Within DD-RSH-CAM, H(Se) in cadmoselite (cadmium selenide) is found to have a distance between H and its nearest neighbor Cd in the +1 charge state of 1.95 Å and a H dopant offset from the lattice site at q = +1 of 0.78 Å.